| crystal | space group | case | method | remark | result | expt. |
|---|---|---|---|---|---|---|
| (100)-oriented Pd5Zn2Si surface | Pbam | 13.4 Å thin film | GGA-PBEsol | - | D(E) averaged from about 0.2 eV below to about 0.2 eV above E_F 0.320 states/eV per atom | - |
| zinc-blende gallium mononitride | - | point defect Ag_Ga, site fraction 1/16 | LDA | - | total spin moment m_s of the cell 1.995 Bohr magnetons; highest spin magnetic moment among all atomic sites 0.396 Bohr magnetons | - |
| LiBa3Ta2O9 | P-3m1 | point defect B_i[0], 30-site supercell | r²SCAN | - | D(E) averaged from about 0.4 eV below to about 0.4 eV above E_F 0.118 states/eV per atom | - |
| Zr2IrP | P21/m | (001) surface, 14.1 Å film | BEEF-vdW | - | work function φ 2.72 eV | - |
| La2AuCu4Si3 | C222 | point defect Ga_Si (5-fold site), site fraction 1/9 | GGA-PBEsol | - | substitution energy 0.44 eV | - |
| In5Ga3Te8 | I4/mmm | point defect H_i[0], 32-site supercell | GGA-PBEsol | - | D(E) averaged from about 0.4 eV below to about 0.4 eV above E_F 0.374 states/eV per atom | - |
| (11-20)-oriented cobalt(II) antimonate surface | P-31m | 10.4 Å thin film | r²SCAN | not the ground state | surface energy γ 1.53 J m⁻² | - |
| CoC4N2H4Cl2 | - | point defect C_Cl[0] in a sheet, 26-site supercell | r2SCAN+rVV10 | doubtful | calculated widest gap in the density of states around E_F 0.868 eV; calculated energy of the lowest unoccupied state relative to the highest occupied state 0.868 eV | - |
| Hf4SeS3Te4 | Cm | - | HSE06+D3(BJ) | doubtful: it includes the strain energy of another functional's geometry | enthalpy of formation -1.35 eV/atom | - |
| FeBi2SnO6 | P21/c | - | GGA-PBEsol | - | lowest ω_opt(Γ) (< 0 if imaginary) 49.38 cm^-1 | - |
| Al2Te2ClI | P1 | - | r2SCAN+D3(BJ) | - | average volume per atom 34.6 Å³ per atom | - |
| (11-20)-oriented dipotassium ditelluride surface | P63/mmc | 8.3 Å thin film | HSE12 | - | E_vac − E_VBM 4.44 eV | - |
| Hf3NbCN2 | Imm2 | (010) surface, 4.5 Å film | r²SCAN | - | surface energy γ 1.63 J m⁻² | - |
| NiAl5 | P-3m1 | - | MACE-MPA-0 (machine-learned potential) | - | enthalpy of formation -0.15 eV/atom | - |
| TaWMo3 | I4mm | - | HSEsol | - | D(E) averaged from about 0.4 eV below to about 0.4 eV above E_F 0.308 states/eV per atom | - |
| nickel polonide | P63/mmc | point defect V_Po[0], 32-site supercell | r2SCAN-L | - | D(E) averaged from about 0.4 eV below to about 0.4 eV above E_F 0.700 states/eV per atom | - |
| InSb2O4Br | P4/mmm | point defect Sb_In[0], 32-site supercell | r²SCAN | - | mean outward displacement of first-shell atoms from the defect site 0.086 Å; max. displacement of host atoms 0.086 Å | - |
| SrMgZn | P-6m2 | - | MACE-MPA-0 (machine-learned potential) | - | average volume per atom 29.3 Å³ per atom | - |
| CaNiSb2 | P4/nmm | (100) surface, 10.8 Å film | r²SCAN | doubtful | D(E) averaged from about 0.2 eV below to about 0.2 eV above E_F 0.617 states/eV per atom | - |
| Ti4Ga5Sn | P4/m | - | GGA-PBEsol | - | enthalpy of formation -0.48 eV/atom | - |
| (010)-oriented Ga2BP3 surface | Cm | 5.4 Å thin film | HISS | doubtful: it includes the strain energy of another functional's geometry | surface energy γ 1.09 J m⁻² | - |
| stannite AZTS | - | point defect Ru_Ag, site fraction 1/10 | HSE | - | total spin moment m_s of the cell 3 Bohr magnetons; highest spin magnetic moment among all atomic sites 2.414 Bohr magnetons | - |
| Fe2PtPdNi2 | P4/mmm | (101) surface, 10.2 Å film | GGA-PBEsol | - | D(E) averaged from about 0.2 eV below to about 0.2 eV above E_F 1.042 states/eV per atom; spin polarization ratio near the Fermi energy -61.45 %; highest spin magnetic moment among all atomic sites 3.021 Bohr magnetons | - |
| spinel MgSc2Se4 | Fd-3m | - | rev-vdW-DF2 | - | average volume per atom 25.2 Å³ per atom | - |
| (100)-oriented Rb2NiCl5 surface | I4mm | 10.5 Å thin film | vdW-DF2 | - | E_vac − E_VBM 6.71 eV | - |
| CdSnZn2Te4 | I-4 | (100) surface, 16.3 Å film | HISS+SOC | - | calculated E_g^dir 1.515 eV | - |
| (100)-oriented HfZrSn surface | P4/nmm | 4.1 Å thin film | GGA-PBEsol | - | surface energy γ 1.80 J m⁻² | - |
| Ag2Te2S | P-1 | - | GGA-PBEsol | - | D(E) averaged from about 0.4 eV below to about 0.4 eV above E_F 0.387 states/eV per atom | - |
| (110)-oriented Ta8Nb surface | I4/mmm | 20.9 Å thin film | r²SCAN | - | work function φ 4.84 eV | - |
| NiSb2O6 | P42/mnm | - | HSE | - | length of lattice vector a 4.656 Å; length of lattice vector c 9.220 Å; mass per unit volume 6.617 g/cc; mean nearest-neighbour distance 1.982 Å; separation of the closest pair of atoms 1.970 Å | a = 4.63, c = 9.18 Å (trirutile) |
| PbCdSe2 | R3m | neutral Pb vacancy, 28-atom cell, from the pure elements | rVV10 | doubtful | defect formation energy 2.30 eV | - |
| Sc3RuPt2 | P4/mmm | point defect V_Sc[0] (14-fold site), 24-site supercell | HSE | doubtful | D(E) averaged from about 0.4 eV below to about 0.4 eV above E_F 0.277 states/eV per atom | - |